| compound | system | functional | remark | initial-state contribution to the O 1s binding energy shift from the average over O atoms in the defect-free film [eV] | O 1s binding energy shift without final-state effects, relative to the same atom in the absence of the defect [eV] |
|---|---|---|---|---|---|
| low-density a-InGaZnO$_4$ model with ρ = 4.75 g·cm⁻³ | O atom (bonded to 1 In, 1 Ga and 2 Zn; 3.30 Å from the defect) at interstitial H (charge -1; as H on metal; nearest metals Ga at 1.7 Å, Zn at 1.7 Å, Zn at 3.4 Å, In at 3.6 Å and Zn at 3.6 Å) | r2SCAN | not checked against measurements; a learned potential made the glass; usually not the lowest form at this charge; without the cell's charged background, about 0.2 eV higher per unit of positive charge; with the core hole its sign may differ | 0.14 | -0.15 |